Simulation summary

formula; symmetry; case; method; result
MnZr₃(P₂O₇)₄; P1, no. 1; element: Mn; r²SCAN; "principal EFG component Vzz at Mn -2.99 10²¹ V/m²; field-gradient asymmetry (Vxx − Vyy)/Vzz at the Mn nucleus 0.19; CQ(⁵⁵Mn) 23.84 MHz; highest NQR transition frequency ν_NQR of ⁵⁵Mn 7.10 MHz"
Ge₂ON₂; Cmc2₁, no. 36; -; HSE06; "computed smallest direct gap 4.53 eV; computed band gap with SOC 4.45 eV; density 4.52 g/cm^3; energy relative to competing phases -17 meV/atom"
BaAg2Au3; Cmcm; (110) surface; r²SCAN; vacuum work function 3.85 eV
MnCu₄₇Sn₁₆; Cm, no. 8; -; r²SCAN; average volume per atom 14.1 Å³/atom
ordered Mg₀.₅Cd₀.₅SnP₂; I4̄, no. 82; -; r2SCAN+rVV10; A({001})/A_total from the Wulff construction 2.7 %
Cu2SnSeS2; Cmc21; -; r²SCAN; "density 5.12 g/cm^3; energy relative to competing phases 31 meV/atom; energy of cohesion 3.62 eV atom⁻¹"
Cu₂SiTeSe₂; Imm2, no. 44; -; r²SCAN; computed band gap 0.31 eV
Ag₂GeSeS₂; Cmc2₁, no. 36; -; r²SCAN; ion-clamped dielectric constant (r²SCAN) 7.89
CrSn₂₄Ge₇Te₃₂; R3m, no. 160; -; r2SCAN+rVV10; "density 6.29 g/cm^3; energy relative to competing phases 37 meV/atom; energy of cohesion 3.26 eV atom⁻¹; Fermi-level density of states 0.08 per eV per atom"
double perovskite barium holmium tantalate; -; -; r²SCAN; formation energy from the elements -3.50 eV atom⁻¹
CuTeSe; P2₁3, no. 198; (201) surface plane; RPBE; vacuum work function 4.90 eV
Sc₈MgC₅; C2/m, no. 12; -; r²SCAN; average volume per atom 17.0 Å³/atom
ThCo; Cmcm, no. 63; (010) surface plane, spin polarization neglected; r²SCAN; surface energy per unit area 0.97 J/m²
Rb₂HgO₂; I4/mmm, no. 139; -; an optimally tuned hybrid (PBE-based); "tuned short-range Hartree–Fock exchange fraction 22.5 %; Wannier spread Ω of the orbital used for tuning 1.64 Å²"
cesium hexafluorohafnate; P3̄m1, no. 164; (011̄1) surface plane; r2SCAN+rVV10; surface energy per unit area 0.27 J/m²
KCuO2; Cmcm; -; r²SCAN; ion-clamped dielectric constant (r²SCAN) 3.68
ZrNiGe₂; P4/nmm, no. 129; (101) surface plane, spin polarization neglected; PBEsol; surface energy per unit area 1.71 J/m²
barium hexatitanate; P1̄, no. 2; substitutional Sc impurity at the Ti site (Sc_Ti); the study of a defect (r2SCAN, against HSE06's band edges); formation energy of the defect with the Fermi level at mid-gap, under growth conditions that favour it 0.74 eV
ordered BeGe₀.₅Si₀.₅P₂; I4̄, no. 82; -; r2SCAN+rVV10; "density 2.97 g/cm^3; energy relative to competing phases 0 meV/atom; energy of cohesion 4.26 eV atom⁻¹"
Ti₃V; Immm, no. 71; spin polarization neglected; r²SCAN; average volume per atom 16.2 Å³/atom
BaAgIn2Sn; I4mm; (101) surface; r²SCAN; surface energy per unit area 0.65 J/m²
Y₃₁ZrAg₃₂; Im3̄m, no. 229; -; r²SCAN; formation energy from the elements -0.31 eV atom⁻¹
ordered Mg₀.₂Zn₀.₈Te; I4̄, no. 82; (312) surface plane; HSE06, as a correction to r2SCAN+rVV10; "HSE06 ionization potential 5.78 eV; HSE06 electron affinity 3.28 eV"
Sc3GaN2; P63/mmc; -; r²SCAN; "modulus of rigidity 101 GPa; modulus of elasticity in tension 244 GPa"